First-principles data

HSE06 run on 4H-silicon carbide, migration of the Zn interstitial, path: the lowest for long-range travel within one plane, charge +2 (remark: not checked against measurements) finished: lowest principal value of the saddle's elastic dipole less the ground state's orientation average (positive if it expands the crystal) = -6.3 eV, middle principal value of the saddle's elastic dipole less the ground state's orientation average (positive if it expands the crystal) = -1.9 eV, highest principal value of the saddle's elastic dipole less the ground state's orientation average (positive if it expands the crystal) = 12.8 eV
HSE06 run on o-hafnium oxide [Pca2₁, #29], migration of the Fe interstitial, path: the lowest for long-range travel along one line, charge 0 (remark: the supercell may bias an open shell's anisotropy; not checked against measurements) finished: lowest principal value of the saddle's elastic dipole less the ground state's orientation average (positive if it expands the crystal) = -4.8 eV, middle principal value of the saddle's elastic dipole less the ground state's orientation average (positive if it expands the crystal) = -0.9 eV, highest principal value of the saddle's elastic dipole less the ground state's orientation average (positive if it expands the crystal) = 15.0 eV